gaseous SiH3Br, name: bromosilane
functional: CCSD(T)//ωB97X-D3(BJ)
vertical ionization energy: 10.90 eV
adiabatic ionization energy: 10.58 eV

dissociative electron ionisation of an isolated TeOF molecule giving neutral TeO, F⁺ and 2 outgoing electrons
functional: ωB97M-V//ωB97X-D3(BJ)
remark: not checked against measurements
thermochemical threshold energy at 0 K: 21.12 eV

Cl substituting for Co at the coincidence interface of Si-terminated CoSi2(111) with bcc Ta(110), substituting on the most compressed Co site, one solute atom per 1.22 nm², matched at 5:8 surface cells, rotated by 24.7°, Ta strained by 0.5% and -1.5%
functional: r2SCAN
remark: not checked against measurements; an idealized interface, with no sites tried inside the Ta
segregation energy from a substitutional site in bulk CoSi2 (negative if bound): 1.83 eV

Ag_1 on Pt(111)
functional: PBEsol
remark: the same calculation in r2SCAN+rVV10 missed its lab check on barriers
hopping diffusion barrier in the easiest direction: 0.132 eV

TaIrSi in Pnma, DFT-r2SCAN optimised structure, b<sub>0</sub> < a<sub>0</sub> < c<sub>0</sub>
functional: HSE06
product ρλ of resistivity and mean free path (constant mean free path, along a): 57.6 ×10⁻¹⁶ Ω m²
product ρλ of resistivity and mean free path (constant mean free path, along b): 38.2 ×10⁻¹⁶ Ω m²
product ρλ of resistivity and mean free path (constant mean free path, along c): 61.5 ×10⁻¹⁶ Ω m²
product ρλ of resistivity and mean free path (constant mean free path, from the conductivity's mean over directions): 50.1 ×10⁻¹⁶ Ω m²

single Nb atom on freestanding monolayer 1H-TaS<sub>2</sub> with a V_Ta defect
functional: r2SCAN+rVV10 on rev-vdW-DF2 geometries
remark: this method missed its lab check; noisy, as this method makes the sheet falsely magnetic
binding energy (at its deepest site, against the free atom, positive if bound): 12.75 eV
energy relative to an adatom on the pristine sheet (at its deepest site): -6.82 eV

InGaZnO<sub>4</sub> in a low-density amorphous state at 5.53 g/cm³, O atom (bonded to 3 In and 1 Zn; 3.19 Å from the defect) at interstitial H (charge -1; as a hydroxyl; nearest metals Zn at 2.4 Å, In at 2.5 Å, In at 2.5 Å, In at 2.6 Å and Ga at 2.9 Å)
functional: r2SCAN
remark: such values missed their lab check; a learned potential made the glass; it may ionize in a larger cell; metals trap two of the electrons, and in HSE06 such forms are almost never as stable as charge +1
quadrupole coupling C_Q of ¹⁷O: -2.42 MHz
field-gradient asymmetry η: 0.30

V_Si near the Si<sub>3</sub>N<sub>4</sub>/Si(001) interface, depth 1.1 Å in Si (interface 2), 2 N + 2 Si coordination
functional: HSE06
remark: one site in one model; one charge is only metastable; includes a wider rearrangement of the stack; not converged with the cell's size; this method missed its lab check
transition level above valence band of Si (+2/+1): 1.98 eV
transition level below conduction band of Si (+2/+1): -0.86 eV
transition level above valence band of amorphous Si3N4 (+2/+1): 3.41 eV
transition level below conduction band of amorphous Si3N4 (+2/+1): 1.03 eV
transition level above valence band of Si (+1/0): -0.54 eV
transition level below conduction band of Si (+1/0): 1.67 eV